{"formula": "Fr2RbCmCl6", "sg": "Fm-3m", "xc": "DFT-HSE06", "calculated minimum direct band gap [eV]": 5.70, "calculated band gap with SOC [eV]": 5.16}
{"formula": "SrYCuSe3", "sg": "Pnma", "xc": "DFT-HSE06", "calculated minimum direct band gap [eV]": 1.93, "calculated band gap with SOC [eV]": 1.88}
{"formula": "KAg5F6", "sg": "C2/m", "xc": "DFT-HSE06", "calculated minimum direct band gap [eV]": 2.01, "calculated band gap with SOC [eV]": 1.97}
{"formula": "Ho₂Rb₃SbTe₆", "sg": "C2/m", "xc": "DFT-HSE06", "remark": "4f levels left out", "calculated minimum direct band gap [eV]": 2.60}
{"formula": "Al₁₀Ge₂O₁₉", "sg": "Cmc2₁", "xc": "DFT-r2SCAN", "calculated minimum direct band gap [eV]": 3.07}
{"formula": "Ag₂GeBr₄", "sg": "Fdd2", "xc": "r2SCAN+rVV10", "calculated minimum direct band gap [eV]": 2.36}
{"formula": "VAgNa₄Cl₈", "sg": "Cmmm", "xc": "DFT-HSE06", "calculated minimum direct band gap [eV]": 2.34}
{"formula": "CuKRbF₄", "sg": "Cmcm", "xc": "DFT-HSE06", "calculated minimum direct band gap [eV]": 2.88}